Simulation summary

r²SCAN gives intermetallic Ba6Ag5Au in Cmmm a V/N of 33.5 A^3/atom.

r²SCAN gives intermetallic Ti8PdCu3 in P4/mmm a V/N of 15.4 A^3/atom.

r2SCAN+U gives the strontium cobalt rhodium oxide Sr2CoRhO6 in C2/m a V/N of 11.9 A^3/atom.

r²SCAN gives Y5CSe4 in I4/m a V/N of 22.6 A^3/atom.

r²SCAN gives intermetallic HfZn in Pm-3m a V/N of 17.6 A^3/atom.

r2SCAN+rVV10 predicts that BaBiAlS4 in P21/m has a V/N of 25.7 A^3/atom.

r2SCAN+rVV10 gives the rubidium potassium cerium bromide RbKCeBr6 in P-31c a V/N of 40.2 A^3/atom.

r²SCAN gives Sc6GeS4 in Cmcm a V/N of 18.8 A^3/atom.

r²SCAN predicts that the zirconium cobalt silicide Zr2Co12Si7 in P-6 has a V/N of 11.9 A^3/atom.

r²SCAN predicts that Sr2Au3Ga4Bi in P-4m2 has a V/N of 22.8 A^3/atom.

r²SCAN gives V2WMo2 in R-3m a V/N of 14.7 A^3/atom.

r²SCAN gives intermetallic MnRhPdIn in I-4m2 a V/N of 15.6 A^3/atom.

r²SCAN gives LaNiCuGaSn in P4/nmm a V/N of 19.3 A^3/atom.

r2SCAN+rVV10 predicts that the thallium lead neptunium sulfide Tl2PbNp3S8 in R3m has a V/N of 30.4 A^3/atom.

r²SCAN gives NaCm3SiS7 in P63 a V/N of 21.4 A^3/atom.

r²SCAN predicts that BaCo2GeP in I4mm has a V/N of 18.6 A^3/atom.

r²SCAN predicts that the lanthanum nickel rhodium silicide La2NiRh3Si4 in P-4m2 has a V/N of 17.3 A^3/atom.

r2SCAN+rVV10 predicts that YPuNBr3 in C2/m has a V/N of 26.1 A^3/atom.

r²SCAN predicts that the yttrium indium oxide Y3InO6 in Cmc21 has a V/N of 13.8 A^3/atom.

r2SCAN+rVV10 gives the rubidium indium aluminum selenide Rb2InAlSe4 in Fddd a V/N of 32.8 A^3/atom.

r²SCAN predicts that intermetallic Hf5ZrCo6 in Immm has a V/N of 16.0 A^3/atom.

r2SCAN+rVV10 gives CsKPuBr6 in P-31c a V/N of 42.4 A^3/atom.

r²SCAN predicts that CaRh4Ga2Si in R-3m has a V/N of 15.4 A^3/atom.

r²SCAN gives KY(CO3)2 in C2/c a V/N of 13.0 A^3/atom.